Computed values

| formula | space group | theory | calculated band gap E_g [eV] |
|---|---|---|---|
| Ti3Ni3BP2 | P-62m, no. 189 | DFT (r2SCAN) | 0.00 |